DFT results

Crystal  System  Method  Remark  Passivation reaction energy (negative if exothermic) exchanging atoms with N2 molecules (Fermi level at mid-gap of β-Ga2O3) [eV]  Passivation reaction energy (negative if exothermic) from NH3, releasing 3/2 H2 (Fermi level at mid-gap of β-Ga2O3) [eV]
V_O–N pair near the amorphous Al₂O₃/β-Ga₂O₃(2̄01) heterointerface  1.1 Å into the β-Ga2O3 from interface 1  DFT-r2SCAN  one site in one model; not checked against measurements  0.04  1.03